| crystal | space group | case | functional | result | expt. |
|---|---|---|---|---|---|
| PbSbAsO₆ | P312, trigonal | - | DFT (r2SCAN) | density 6.718 g/cm³; mean distance to the nearest neighbour 1.947 Å; lattice constant a 5.114 Å; lattice constant c 5.456 Å; mean distance from the Pb site to its 6 nearest neighbours 2.562 Å | - |
| gupeiite (Fe₃Si) | - | uniaxial strain ∥ [001]: -1.2% | DFT (PBEsol) | density 7.713 g/cm³; mean distance to the nearest neighbour 2.392 Å; shortest distance from Fe to its first shell of neighbours 2.392 Å; longest distance from Fe to its first shell of neighbours 2.392 Å; mean transverse strain 0.448 % | unstrained Fe3Si (D0_3, Fm-3m): density 7.25 g/cm³ (from lattice parameters) |
| BaYLiTe3 | P21/m | - | hybrid DFT (HSE06) | density 5.054 g/cm³; mean distance to the nearest neighbour 2.983 Å; lattice constant a 9.357 Å; lattice constant b 4.515 Å; lattice constant c 9.922 Å; β of the conventional cell 105.1 ° | - |
| Cu2ScIn5P4S4 | I-42m | - | hybrid DFT (HSE06) | density 4.387 g/cm³; mean distance to the nearest neighbour 2.462 Å; lattice constant a 5.753 Å; lattice constant c 22.83 Å; mean distance from the Sc site to its 4 nearest neighbours 2.544 Å | - |
| RuPtPdCu | F4̄3m, cubic | - | DFT (r2SCAN) | density 13.35 g/cm³; mean distance to the nearest neighbour 2.661 Å; lattice constant a 6.145 Å; mean distance from the Ru site to its 8 nearest neighbours 2.661 Å | - |
| Ta₅Cr₃ | P4/mmm, tetragonal | - | DFT (r2SCAN) | density 14.19 g/cm³; mean distance to the nearest neighbour 2.661 Å; lattice constant a 3.117 Å; lattice constant c 12.78 Å; mean distance from the Ta site to its first shell of neighbours 2.900 Å | - |
| CoGe2 | C2/m | - | DFT (r2SCAN) | density 7.933 g/cm³; mean distance to the nearest neighbour 2.392 Å; lattice constant a 8.313 Å; lattice constant b 3.394 Å; lattice constant c 7.012 Å; β of the conventional cell 120.2 ° | CoGe2 (face-centered orthorhombic): density 7.5 g/cm³ |
| α-quartz SiO₂ | P3₂21, trigonal | - | DFT (r2SCAN) | density 2.627 g/cm³; mean distance to the nearest neighbour 1.612 Å; lattice constant a 4.925 Å; lattice constant c 5.423 Å; shortest distance from Si to another atom 1.612 Å | density 2.65 g/cm³ (β-quartz (low-temperature, trigonal), 298 K), a = 4.913, c = 5.405 Å (α-quartz) |
| NaCa₃Ta₂O₉ | P3̄m1, trigonal | - | DFT (r2SCAN) | density 5.484 g/cm³; mean distance to the nearest neighbour 2.104 Å; lattice constant a 5.673 Å; lattice constant c 7.053 Å; mean distance from the Ca site to its 12 nearest neighbours 2.860 Å | - |
| elpasolite Cs₂KAlF₆ | Fm3̄m, cubic | - | DFT (r2SCAN) | density 4.257 g/cm³; mean distance to the nearest neighbour 2.170 Å; lattice constant a 8.861 Å; mean distance from the Al site to its 6 nearest neighbours 1.826 Å | - |
| SrNiGa₃ | I4mm, tetragonal | - | DFT (r2SCAN) | density 6.171 g/cm³; mean distance to the nearest neighbour 2.571 Å; lattice constant a 4.294 Å; lattice constant c 10.38 Å; mean distance from the Ga site to its first shell of neighbours 2.419 Å | - |
| Ag₃TlGa₂Te₆ | I4̄, tetragonal | - | DFT (r2SCAN) | density 6.157 g/cm³; mean distance to the nearest neighbour 2.700 Å; lattice constant a 6.425 Å; lattice constant c 37.45 Å; mean distance from the Te site to its 4 nearest neighbours 2.759 Å | - |
| AsSbSTe₂ | Cm, monoclinic | - | DFT (PBEsol) | density 6.058 g/cm³; mean distance to the nearest neighbour 2.669 Å; lattice constant a 17.98 Å; lattice constant b 4.037 Å; lattice constant c 7.383 Å; β of the conventional cell 98.05 ° | - |
| Eu2CuH6 | P-3m1 | - | DFT (PBEsol) | density 7.126 g/cm³; mean distance to the nearest neighbour 1.910 Å; lattice constant a 4.993 Å; lattice constant c 4.031 Å; mean distance from the Cu site to its 6 nearest neighbours 1.766 Å | - |
| Cu₂ZnPbSe₄ | I4̄2m, tetragonal | - | DFT (r2SCAN) | density 6.206 g/cm³; mean distance to the nearest neighbour 2.457 Å; lattice constant a 5.788 Å; lattice constant c 11.43 Å; mean distance from the Pb site to its 4 nearest neighbours 2.731 Å | - |
| NbVB₂ | P2₁/m, monoclinic | P21/m ordering, 60% unlike pairs | DFT (r2SCAN) | density 6.676 g/cm³; mean distance to the nearest neighbour 2.073 Å | - |
| C3H12AlN | R3m | - | HSE06+D3 | density 0.930 g/cm³; mean distance to the nearest neighbour 1.233 Å; shortest distance from N to its first shell of neighbours 1.473 Å; longest distance from N to its first shell of neighbours 1.473 Å | - |
| Mg5RhCu | P4/mmm | - | DFT (r2SCAN) | density 3.616 g/cm³; mean distance to the nearest neighbour 2.737 Å; lattice constant a 4.532 Å; lattice constant c 6.439 Å; mean distance from the Cu site to its 12 nearest neighbours 2.997 Å | - |
| NiAg₅In₄ | C2/m, monoclinic | - | DFT (r2SCAN) | density 8.542 g/cm³; mean distance to the nearest neighbour 2.686 Å; lattice constant a 17.84 Å; lattice constant b 4.217 Å; lattice constant c 5.535 Å; β of the conventional cell 99.14 ° | - |
| FeSn₂ | Fddd, orthorhombic | - | DFT (r2SCAN) | density 8.242 g/cm³; mean distance to the nearest neighbour 2.769 Å; lattice constant a 5.411 Å; lattice constant b 9.297 Å; lattice constant c 18.79 Å; mean distance from the Fe site to its 10 nearest neighbours 2.794 Å | - |
| Rh₄Ir₂In₂BC | I4/mmm, tetragonal | - | DFT (r2SCAN) | density 12.55 g/cm³; mean distance to the nearest neighbour 2.209 Å; lattice constant a 5.835 Å; lattice constant c 8.148 Å; mean distance from the Ir site to its 2 nearest neighbours 2.037 Å | - |
| Fe₂PtB₂ | P4/mbm, tetragonal | - | DFT (PBEsol) | density 11.44 g/cm³; mean distance to the nearest neighbour 2.040 Å; lattice constant a 5.558 Å; lattice constant c 3.088 Å; mean distance from the Pt site to its 4 nearest neighbours 2.236 Å | - |
| TiGeO₄ | I4̄, tetragonal | - | DFT (r2SCAN) | density 2.490 g/cm³; lattice constant c 8.072 Å; mean distance from the Ti site to its 4 nearest neighbours 1.803 Å | - |
| K2ZrBr5Cl | I4mm | - | hybrid DFT (HSE06) | density 3.285 g/cm³; mean distance to the nearest neighbour 2.837 Å; lattice constant a 7.622 Å; lattice constant c 10.52 Å; mean distance from the K site to its 12 nearest neighbours 3.781 Å | - |